Computed values

Formula; Space group; System; Functional; Calculated smallest direct gap [eV]
MgSn2S2Se; Immm, orthorhombic; -; r²SCAN0; 1.843
Be2SeTe; I-42d; +2.25% biaxial strain in the (100) plane; HSE06; 3.053